According to PET-OMat-S (machine-learned potential), ordered HgSe₀.₅S₀.₅ (Cmmm) has a volume of 30.4 Å³ per atom. When TaAl3 (I4/mmm) is measured, the resistivity is 141.9 μΩ cm. At the r2SCAN level, L12 tantalum trialuminide shows a resistivity at 300 K of 17.6 μΩ cm. At the PET-OMat-S (machine-learned potential) level, In₅N₂P₂As (R3m) shows an energy of formation of 0.05 eV per atom. At the PBEsol level, Ga₄As₃Bi (P4̄3m) shows a bulk modulus of 60 GPa. At the TASK level, CuMn2InS4 (I-42m) (on the lattice of CuMn2InSe4) shows a largest spin moment on one atom of 4.495 μB. According to r2SCAN, Cd₃Hg₃Se₂Te₄ (C222) has a volume of 33.2 Å³ per atom. According to GAM, lead telluride (PbTe) (P6₃/mmc) (+1.6% uniaxial strain along [11-20]) has an energy relative to the unstrained cell of 0.957 meV/atom and a uniaxial stress, positive in tension of 0.526 GPa. At the mBEEF level, ordered Mg₀.₅Cd₀.₅O (R3̄m) (-1% biaxial strain in the (0001) plane) shows an energy relative to the unstrained cell of 2.260 meV/atom and a mean in-plane stress, positive in tension of -2.997 GPa. According to LDA (VWN), ordered Ti₀.₅Zr₀.₅Se₀.₅Te₁.₅ (P3m1) has a theoretical band gap of 0.00 eV. According to PET-MAD-S 1.6 (machine-learned potential), MgHfF6 (Fm-3m) has a lowest optical phonon at the zone centre (negative if imaginary) of 30.87 cm⁻¹. At the r2SCAN level, PtPd₅ (Cmmm) shows an elastic Debye temperature of 250.8 K. At the LDA level, Ca2WSeO8 (I-4) shows an energy of mixing from CaWO4 and CaSeO4 in the I41/a structure of -3.173 meV/atom.